Computed values

Q: What does PBEsol give for the band of the O-H stretch of weakly hydrogen-bonded OH bonded to Si (the higher in wavenumber of 2 such; 2 modes per cell) at the reacting site before the step O-H* + GaMe3 → O-GaMe2* + CH4 on Q³ α-cristobalite SiO2(101) surface (4.9 SiOH nm⁻²) (1.6 nm² surface cell) (remark: such values missed their lab check in r2SCAN+rVV10)?
A: The intensity-weighted average harmonic wavenumber is 3588 1/cm.